{"compound": "α-cristobalite SiO2(101) with 4.9 single silanols per nm²", "system": "band of the scissor of OH2 bonded to Mg (one mode per cell) at the reacting site before the step Mg-O-H* + Hf(NMe2)4 → Mg-O-Hf(NMe2)3* + HNMe2 (earlier: MgCp2 binds at O-H and loses Cp as CpH, then H2O replaces the grafted group's Cp with OH, releasing CpH), 1.6 nm² cell", "method": "rev-vdW-DF2", "remark": "not checked against measurements; other bonds also changed, which the equation doesn't show", "infrared intensity (per cell, field normal to the surface) [km/mol]": 13}